formula & space group & system & theory & remark & most positive stable charge [e] & lowest charge state that is stable [e] \\
\hline
1T-HfS2 & P-3m1 & interstitial N & DD-RSH-CAM & a lower state may be missing; this method missed its lab check & 1 & -1 \\